At the PBEsol on HSE06 geometries level, N on O's site in theta-Al2O3 (C2/m) (charge +2, spin 1/2, on the O site with 3 Al at a mean 1.83 Å, about C1 symmetry, nucleus: N with 1 O at 1.38 Å and 2 Al at 1.91 to 2.08 Å, part of the defect and with the most spin) shows an isotropic part of the nitrogen-14 hyperfine tensor of 18.6 MHz, a nitrogen-14 anisotropic hyperfine parameter (A∥ − a)/2 of 33.3 MHz, a ¹⁴N NQCC of -6.43 MHz and a spin-up minus spin-down electron count in the atom's Voronoi cell of 0.641 electrons.